Simulation summary

r2SCAN+rVV10 gives Ag15In8Ga8MoTe16Se16 (P2) (remark: the magnetic order is undecided) a net magnetic moment μ of 0.00 μB per atom.
r2SCAN meta-GGA gives Ti2Ir (I4/mmm) a shear modulus of 107 GPa and an elastic modulus of 271 GPa.
rev-vdW-DF2 predicts that InS (C2/m) has a net magnetic moment μ of 0.00 μB per atom.
G0W0 with spin-orbit coupling gives Na6HgTe3 (I4/mmm) a theoretical E_gap of 2.28 eV.